[DFT-HSE06] BaClHS (P6_3mc): calculated Eg = 4.76 eV
[DFT-HSE06] SnPb3STe3 (Pmm2) (remark: doubtful): calculated Eg = 0.25 eV
[DFT-HSE06] IrNbNi2Ta2 (I4mm): calculated Eg = 0.00 eV
[DFT-HSE06] NbRuV (Cm): calculated Eg = 0.00 eV